crystal; space group; case; theory; surface energy σ [J/m²]
SrZr2CN2; R-3m, rhombohedral; (0001) surface; r2SCAN; 1.56